MnPbO3 in R-3 by HSE06 (remark: doubtful: it relaxed to a cell whose proportions differ from the given one's by over 8%) → calculated band gap 3.13 eV
YSc2In3 in P4/mmm by TM → calculated band gap 0.00 eV